Calculated properties

Experiment gives unstrained CoPt3 (Cu3Au type, Pm-3m) an ordered moment of 1.64 μB (for Co, atomically ordered).
Task: estimate the r²SCAN result for L12-ordered CoPt3 (uniaxially strained by -0.75% along [110]).
Answer: electronic density of states near the Fermi level (within about 0.2 eV) 1.347 states/eV per atom, Fermi velocity averaged over the Fermi surface 3.220 10⁵ m/s, spin polarization near E_F -54.42 %, largest atomic spin magnetic moment 2.250 μB, elastic strain energy 0.356 meV atom⁻¹ and uniaxial stress (tension positive) -1.593 GPa